Simulation summary

With r²SCAN, we obtain for LaGeAl$_{3}$ (space group I4mm) a N(E) within ~0.2 eV of E$_{F}$ of 0.326 states/eV per atom, an isotropically averaged Drude plasma energy of 4.663 eV, an intraband plasma frequency ω$_{p}$ (E ∥ ab) of 4.307 eV, a c-axis unscreened plasma energy of 5.304 eV, a directionally averaged resistivity–mean free path product of 17.45 10⁻¹⁶ Ω m² and an in-plane ρ$_{0}$ × λ (⊥ c) of 20.19 10⁻¹⁶ Ω m².

Calculations on CdPb3Te4 (space group Pmm2) with GGA-PBEsol yield a formation energy per atom of -0.3 eV atom⁻¹.

With optB86b-vdW, we obtain for SrRuGa (space group P4/nmm) a formation energy per atom of -0.3 eV atom⁻¹.

With mTASK, we obtain for Cd$_{3}$Se$_{2}$Te (space group C222) a computed energy band gap of 2.0 eV.

Calculations on TiCo$_{4}$Ge$_{3}$ (space group I4/mmm) with SOGGA yield a N(E) within ~0.2 eV of E$_{F}$ of 0.914 states/eV per atom, a spin polarisation of the electronic states near the Fermi level of -49.13 % and a largest on-site spin moment of 0.655 μB.

Calculations on Ti$_{2}$C (space group P$\bar{3}$m1) with LAK yield a N(E) within ~0.2 eV of E$_{F}$ of 0.725 states/eV per atom, a mean Fermi speed of 2.751 10⁵ m/s and an energy relative to the Fd$\bar{3}$m phase of 38.86 meV/atom.

Calculations on W$_{3}$Se$_{2}$Te$_{4}$ (space group P$\bar{6}$m2) with rVV10 (remark: without LO-TO splitting) yield a highest phonon wavenumber at q = 0 (without LO–TO splitting) of 272 cm⁻¹.

Calculations on Zr$_{4}$NiSi (space group I422) with GGA-PBEsol yield a lowest Γ-point phonon frequency excluding acoustic modes (imaginary reported as negative) of 66.15 cm⁻¹, an ab-plane electron-phonon resistivity at 300 K of 141.4 μΩ cm, a phonon-induced electrical resistivity in the c direction at 300 K of 71.31 μΩ cm, a dimensionless electron–phonon coupling λ$_{el}$-ph of 0.906 and a mean free path l$_{e}$ of conduction electrons at 300 K of 1.599 nm.